First-principles data

When AgAu$_{3}$Cd$_{4}$Sb$_{4}$ (space group No. 215) is calculated with LDA (remark: doubtful: it includes the strain energy of another functional's geometry), the ΔE$_{mix}$ vs. F$\bar{4}$3m AuCdSb and F$\bar{4}$3m AgCdSb is 1.150 meV per atom.